Compound & Space group & Functional & Volume [A^3/atom] \\
\hline
Fe3CoPd2 & P3m1 & PET-OMat-S (machine-learned potential) & 13 \\